Simulation summary

* freestanding HfO2 membrane with (101) faces and 6 cation layers, derived from the tetragonal P42/nmc polymorph, indexed on a 3.6 × 3.6 × 5.2 Å cell, bare, doped with 1 Ta for Hf and 1 N for O per 45 Å² cell, dopants in the outermost cation layer: r2SCAN+rVV10 (remark: this method missed its lab check; the doped film is only metastable; the doped film is only metastable with the dopants in the middle) segregation energy from the film's middle (negative if favorable) -0.319 eV per Ta